DFT (r2SCAN) predicts that gallium orthoniobate (GaNbO4) in I-4 (uniaxially strained by +1% along [110]) has a computed bandgap of 5.6 eV.
DFT-PBEsol gives RuZrSe in F-43m (at the lattice parameters of ZrRuTe) a minimum optical phonon frequency ω_min at the Γ point (imaginary modes negative) of 128.9 1/cm.
mBEEF gives Bi2Ca4SrO2 in Pmm2 a V/N of 26 Å^3/atom.
DFT (LDA) gives pentacopper silicide (Cu5Si) in P-62m (remark: doubtful: it includes the strain energy of another functional's geometry) an E_form of -0.1 eV/atom.